First-principles data

crystal; symmetry; functional; remark; formation energy referenced to the I4/mmm phases of CaAu₂Ge₂ and CaAu₂Si₂ [meV/atom]
Au₆Ca₃Si₂Ge₄; Fmm2, no. 42; LDA; doubtful: it includes the strain energy of another functional's geometry; -2.600